compound  symmetry  case  functional  remark  result
orthorhombic CsAs₂Cl₇  Pnma, No. 62  -  r2SCAN  -  volume 32.0 Å³/atom
orthorhombic HfZrSe₂  Pmmn, No. 59  -  r2SCAN+rVV10  -  energy of formation -1.20 eV/atom
monoclinic BiNb₂O₇  P2₁/c, No. 14  -  r2SCAN+rVV10  -  density 6.28 g/cm³; energy above competing phases 42 meV/atom; cohesive energy 6.00 eV/atom
ScIr2  P63/mmc  -  r2SCAN  -  shear modulus 84 GPa; Young's modulus 226 GPa
rhombohedral Ca₄MgCdNiS₇  R3m, No. 160  -  r2SCAN  -  density 3.35 g/cm³; energy above competing phases 84 meV/atom; cohesive energy 4.35 eV/atom
trigonal SnGe₂O₅  P-3, No. 147  -  r2SCAN+rVV10  -  density 5.73 g/cm³; energy above competing phases 53 meV/atom; cohesive energy 4.98 eV/atom
orthorhombic Fe₂Se₃ (diiron triselenide)  Pmmn, No. 59  -  r2SCAN+rVV10  -  largest atomic moment 3.25 μB; magnetisation 0.00 T; lead of parallel spins over the best other order -425.4 meV per magnetic atom
orthorhombic Zn₃ZrO₅  Pca2₁, No. 29  -  r2SCAN  -  density 5.87 g/cm³; energy above competing phases 27 meV/atom; cohesive energy 5.01 eV/atom
tetragonal Ti₃Nb₂Mn₅  P4/nmm, No. 129  -  r2SCAN  -  energy of formation -0.07 eV/atom
monoclinic AgTiVO₅  P2₁/m, No. 11  -  r2SCAN  -  theoretical band gap 1.76 eV
trigonal Pt₃AlO₂  P-3m1, No. 164  -  r2SCAN  -  density 14.83 g/cm³; energy above competing phases 38 meV/atom; cohesive energy 5.82 eV/atom; states at Fermi level 0.68 per eV per atom
cubic Ho₃Ta₅Os₈  Pm-3m, No. 221  -  r2SCAN  -  energy of formation -0.31 eV/atom
triclinic B₃₄O₉S₂₈(001) surface  P1, No. 1  -  r2SCAN+rVV10  -  surface energy 0.11 J/m2
orthorhombic PtVO₂  Cmc2₁, No. 36  -  r2SCAN+U  the magnetic order is undecided  largest atomic moment 1.14 μB; magnetisation 0.27 T; size of the spin polarisation at Fermi level 35 %; lead of parallel spins over the best other order 0.0 meV per magnetic atom
Ca2C2Te  C2/m  -  r2SCAN  -  theoretical least direct gap 2.33 eV
orthorhombic Mn₂Co₃Ga₃  Fmmm, No. 69  -  r2SCAN  -  largest atomic moment 3.46 μB; magnetisation 1.34 T; size of the spin polarisation at Fermi level 13 %; lead of parallel spins over the best other order 51.2 meV per magnetic atom
tetragonal NiInGe  P4/mbm, No. 127  -  r2SCAN  -  net moment 0.00 μB/atom
GaTiN2  P63/mmc  -  r2SCAN  -  energy of formation -1.07 eV/atom
monoclinic GeTeSe₄  P2₁/m, No. 11  -  r2SCAN+rVV10  -  density 5.18 g/cm³; energy above competing phases 29 meV/atom; cohesive energy 3.02 eV/atom
orthorhombic HfCrAs  Pnma, No. 62  -  r2SCAN  -  net moment 0.00 μB/atom
BiFe3O6  Pc  -  r2SCAN+U+rVV10  -  volume 11.2 Å³/atom
triclinic Cu₃SF  P1, No. 1  -  r2SCAN+rVV10  -  energy of formation -0.63 eV/atom
trigonal V₂MoS₆  P3m1, No. 156  -  r2SCAN+rVV10  the magnetic order is undecided  net moment 0.22 μB/atom
chalcopyrite BeCN2  I-42d  compare: structure  RPBE  -  band gap in RPBE 3.88 eV